DFT results

* Si0.5Ge0.5(100)-(2×1), with one H on each dimer atom, after adsorbing 3.3 HCl per nm², removal of one surface atom as SiCl4(g), 1.23 nm² cell: rev-vdW-DF2//r2SCAN+rVV10 (remark: not checked against measurements; a rebuilt layer, which a real surface needn't reach; an upper bound; one random arrangement of the alloy) removal energy (at the easiest site found, with any ligands taken from the surface) 1.90 eV
* initially bare tetragonal SrTiO3(001), SrO-ended, after adsorbing 7.4 HBr per nm², removal of one surface atom as SrBr2(g), 1.21 nm² cell: HSE06//r2SCAN+rVV10 (remark: not checked against measurements; a rebuilt layer, which a real surface needn't reach; an upper bound) removal energy (at the easiest site found, with any ligands taken from the surface) 2.88 eV
* 4H-SiC(000-1) surface with every top C atom bearing one H, once 1.0 HF/nm² have been adsorbed, removal of one surface atom as SiF(g), 0.98 nm² surface cell: RPBE//r2SCAN+rVV10 (remark: not checked against measurements; a rebuilt layer, which a real surface needn't reach; an upper bound; on the hexagonally stacked one of this polytype's two terraces) removal energy (at the easiest site found, with any ligands taken from the surface) 8.19 eV
* initially bare Pt(111), after adsorbing 7.5 I per nm², removal of one surface atom as PtI2(g), 0.80 nm² cell: RPBE//r2SCAN+rVV10 (remark: not checked against measurements; a rebuilt layer, which a real surface needn't reach; an upper bound) removal energy (at the easiest site found, with any ligands taken from the surface) 1.70 eV
* initially bare Ag(100), after adsorbing 9.0 O per nm², removal of one surface atom as Ag(g), 1.33 nm² cell: rev-vdW-DF2//r2SCAN+rVV10 (remark: not checked against measurements; a rebuilt layer, which a real surface needn't reach; an upper bound) removal energy (at the easiest site found, with any ligands taken from the surface) 3.11 eV
* 5.3 nm⁻² HCl adsorbed on β-Si3N4(0001) with 6.0 nm⁻² OH and 6.0 nm⁻² NH, removal of one surface atom as NH3(g), 1.50 nm² surface cell: r2SCAN+rVV10 (remark: not checked against measurements; a rebuilt layer, which a real surface needn't reach; an upper bound; the starting surface has a lower form) removal energy (at the easiest site found, with any ligands taken from the surface) 2.00 eV
* HCl/m-WO3(001) at a coverage of 5.5 HCl per nm², starting from the clean surface, removal of one surface atom as H2O(g), 1.08 nm² surface cell: r2SCAN+rVV10 (remark: not checked against measurements; an upper bound) removal energy (at the easiest site found, with any ligands taken from the surface) 0.93 eV
* initially bare Ge(100), with buckled dimers (p(2×2)), after adsorbing 3.1 I per nm², removal of one surface atom as GeI(g), 1.28 nm² cell: rev-vdW-DF2//r2SCAN+rVV10 (remark: not checked against measurements; an upper bound) removal energy (at the easiest site found, with any ligands taken from the surface) 3.65 eV
* restructured form of adsorbate-free C54-TiSi2(001) after adsorbing 23.0 F per nm², removal of one surface atom as TiF4(g), 1.57 nm² surface cell: RPBE//r2SCAN+rVV10 (remark: not checked against measurements; a rebuilt layer, which a real surface needn't reach; an upper bound; r2SCAN+rVV10's magnetism here may be an artefact) removal energy (at the easiest site found, with any ligands taken from the surface) 1.32 eV
* Cl adsorbed on clean InP(110), coverage 10.9 nm⁻², removal of one surface atom as PCl3(g), 1.47 nm² surface cell: RPBE//r2SCAN+rVV10 (remark: not checked against measurements; a rebuilt layer, which a real surface needn't reach; an upper bound) removal energy (at the easiest site found, with any ligands taken from the surface) 1.02 eV
* (0001) surface of fluorinated α-Al2O3, 15.3 bridging fluorine atoms per nm², with a further 4.4 HF per nm² adsorbed, removal of one surface atom as AlF3(g), 1.37 nm² surface cell: r2SCAN+rVV10 (remark: not checked against measurements; a rebuilt layer, which a real surface needn't reach; an upper bound) removal energy (at the easiest site found, with any ligands taken from the surface) 3.28 eV
* H adsorbed on clean GaN(10-10), coverage 18.3 nm⁻², removal of one surface atom as NH3(g), 0.99 nm² surface cell: rev-vdW-DF2//r2SCAN+rVV10 (remark: not checked against measurements; a rebuilt layer, which a real surface needn't reach; an upper bound) removal energy (at the easiest site found, with any ligands taken from the surface) 2.02 eV